formula & symmetry & theory & mean electron effective mass [electron masses] \\
\hline
ZrTiSnS6 & Cm & r2SCAN+rVV10 & 0.74 \\
HgHCl & P1, #1 & HSE06+D3(BJ) & 0.60 \\